Simulation summary

Calculations on LaTeO4F in C2/m with HSE06 yield a calculated lowest direct band-gap energy E_dir of 5.141 eV.
Calculations on orthorhombic AgLaZn2(001) surface in Pnma (15.3 Å thick film) with r2SCAN yield a γ_surf of 0.91 J/m².